fluorite SrF2 (Fm-3m): theory against experiment

Density. Calculations give 4.576 g/cm³ with DFT-LDA. Measurements give 4.24 g/cm³ (fluorite), 4.2 g/cm³ and 4.277 g/cm³ (fluorite, 298 K, X-ray).